Calculated properties

When the cadmium zinc tin oxide CdZnSnO4 (space group Imma, orthorhombic) is calculated with GGA-PBEsol, the computed widest gap in the density of states around E_F is 0.438 eV and the computed electronic gap between occupied and empty levels is 0.438 eV.

When As2Ga3P (space group Pmm2, orthorhombic) is calculated with GGA-PBEsol, the computed widest gap in the density of states around E_F is 0.820 eV and the computed electronic gap between occupied and empty levels is 0.820 eV.

When HfZrO4 (space group P21) is calculated with AM05, the computed smallest direct gap is 4.096 eV.

We ran LDA on a thin film exposing the (10-11) face of tellurium (t ≈ 10 Å, outermost Te atoms replaced with S) and found that its computed smallest direct gap is 0.486 eV.